When cubic Hg1 Pd3 S4 (space group Pm-3n) is calculated with r²SCAN, the shear modulus is 27 GPa and the Young's modulus is 74 GPa. We ran r²SCAN on triclinic Cu3 Mn1 Na4 O12 (space group P1) and found that its density is 3.04 g/cm³, its cohesive energy is 3.76 eV/atom and its states at Fermi level is 0.24 per eV per atom. We ran GGA-PBE on LuReO2N2 (space group Cmcm) and found that its computed band gap is 1.87 eV. We ran r²SCAN on orthorhombic Ga2 In1 Os1 (space group Pmn2_1) and found that its volume is 19.5 Å³/atom.